Within PBEsol at r2SCAN's lattice, N at the O position complexed with the O vacancy in Cu2O (cuprous oxide) (Pn-3m) (charge 0, Cs but nearly C2v symmetry, local vibrational mode: the highest of 3) (remark: its lab check passed, but had no case like this) is found to have a harmonic frequency ω of 695 cm⁻¹.
Within DFT-r2SCAN, Mo at the W position complexed with H in an interstitial position in 2H-tungsten disulfide (P63/mmc) (2H polytype, at the measured lattice, charge 0, Cs symmetry, local vibrational mode: the 4th highest of 4, mostly of atoms other than the defect's H, in a phonon gap) is found to have a mode kinetic energy fraction on S at 1.40 Å from the defect's H of 0.76 and a fractional contribution of the defect's hydrogen atom to the kinetic energy of the mode of 0.05.
Within PBEsol on rescaled r2SCAN geometries, a suspended 0.47 nm diameter [010]-oriented nanowire of PdSi (palladium monosilicide) (Pnma) (4 atoms per unit cell, composition Pd2Si2) (remark: not checked against measurements) is found to have an excess energy with respect to bulk at 0 K of 1.467 eV/atom and an excess energy per unit nominal surface area at 0 K of 1.88 J/m².
Within HSE06 on r2SCAN geometries, an O atom (neighbours Zn at 1.95 Å (which has 4 O), Zn at 2.03 Å (5 O), Zn at 2.11 Å (4 O), In at 2.19 Å (5 O); 1.75 Å from the defect) at an O vacancy (charge +2; the missing O was bonded to 1 In and 2 Zn; nearest metals Zn at 2.2 Å, In at 2.2 Å, Zn at 2.2 Å, Zn at 2.5 Å and Zn at 2.8 Å) in a-InZnO (In:Zn = 1:3) (remark: such values missed their lab check; a learned potential made the glass; the sign means little, as η is near 1) is found to have a ¹⁷O C_Q of 2.95 MHz and an electric-field-gradient (EFG) asymmetry η of 0.95.
Within transition-state theory with Eckart tunneling on PBE0-D3(BJ)//ωB97X-D3(BJ), the protolytic elimination of H2 from SiHFI2 + HF to form SiF2I2 in the gas phase (remark: the same calculation in ωB97M-V missed its lab check on rates) is found to have a log10 of the high-pressure-limit rate constant (cm³ molecule⁻¹ s⁻¹) at 100 °C of -31.1, a log10 of the high-pressure-limit rate constant (cm³ molecule⁻¹ s⁻¹) at 200 °C of -27.4, a log10 of the high-pressure-limit rate constant (cm³ molecule⁻¹ s⁻¹) at 300 °C of -24.9 and a log10 of the high-pressure-limit rate constant (cm³ molecule⁻¹ s⁻¹) at 400 °C of -23.2.
An O atom (bonded to 2 Ga and 1 Zn; 3.94 Å from the defect) at an O vacancy (charge 0; the missing O was bonded to 1 In, 1 Ga and 2 Zn; nearest metals Zn at 1.6 Å, Zn at 1.7 Å, In at 2.2 Å, Ga at 2.4 Å and Zn at 2.8 Å) in a-In–Ga–Zn–O with cation ratio In:Ga:Zn = 1:3:6 was studied in LAK on r2SCAN geometries (remark: such values missed their lab check; a learned potential made the glass), where its ¹⁷O C_Q equals 4.31 MHz.
Fe in an interstitial position in wurtzite gallium nitride (P63mc) (defect conc. 1E20/cm3, q = +1, 3 unpaired e⁻, directional avg., excl. free-carrier scattering) was studied in r2SCAN + T-matrix and Boltzmann transport (remark: this method missed its lab check on dopants that give free carriers; the defect's scattering is probably a little low; leaves out scattering by the defect's spin or reorientation), where its relative lowering of the 300 K lattice thermal conductivity equals 57 % and its additional thermal resistivity at 300 K equals 5.5 m K/kW.
Within DFT-r2SCAN, substitutional Sn on the Si site at the Si core of a Lomer dislocation in SiC (silicon carbide) (F-43m) (Burgers vector 1/2⟨110⟩, line along ⟨110⟩, glide plane (001), core structure: 5/7 ring, one defect per 12.3 Å of line) (remark: the crystal between the cell's cores is strongly sheared) is found to have a shortest interatomic distance from Sn in the bulk crystal (charge state 0) of 2.09 Å, a Lowdin charge of Sn, bulk defect in charge state 0 of 1.09 e and a relaxation volume in the bulk, charge state 0 of 9.6 Å^3.
Within DFT-r2SCAN, oxygen vacancy with incorporated nitrogen near the interface between amorphous HfO2 and the amorphous SiO2 beneath it (a-SiO2 side of interface 1, d = 1.5 Å) (remark: one site in one model; the same calculation in HSE06 missed its lab check) is found to have a (+1/-1) charge transition level above the a-HfO2 VBM of 1.00 eV.
Within DFT-HSE06, a germanium vacancy close to the interface between SiO2 and Si0.75Ge0.25(110) strained to the Si lattice constant (interface 1, 2.8 Å into Si0.75Ge0.25, 4×Si coordination) (remark: one site in one model; a metastable level; the defect moves or rebonds away from this site; a nearby site is lower; a lower state of another sort isn't counted; its rebonding leaves an atom further out short of a bond; not converged with the cell's size; this method missed its lab check) is found to have a thermodynamic charge transition level ε(-2/-3) referenced to the Si0.75Ge0.25 valence band maximum of 0.65 eV, a trap depth below the Si0.75Ge0.25 conduction band edge, -2/-3 transition of 0.25 eV, a (-2/-3) charge transition level above the a-SiO2 VBM of 4.47 eV and a trap level (-2/-3) below EC of a-SiO2 of 3.01 eV.
Within r2SCAN with HSE06 band edges, interstitial Pt in ferroelectric LiTaO3 (R3c) (remark: a lower state may be missing; a further charge may be stable) is found to have a lowest stable defect charge state of -2 e.
Within DFT-r2SCAN, a Ga atom (bonded to 5 O; to 4 O without the defect; 2.39 Å from the defect) at interstitial H (charge +1; as a hydroxyl; nearest metals Ga at 2.4 Å, Ga at 2.4 Å, Ga at 2.6 Å, Zn at 2.7 Å and Zn at 3.1 Å) in a-GaZnO (Ga:Zn = 5:1) (remark: not checked against measurements; a learned potential made the glass; without the cell's charged background, about 0.2 eV higher per unit of positive charge; with the core hole its sign may differ) is found to have an initial-state Ga 1s core-level binding energy shift relative to the Ga average in the defect-free film of 0.03 eV and an initial-state Ga 1s core-level binding energy shift relative to the same atom in the defect-free structure of 0.16 eV.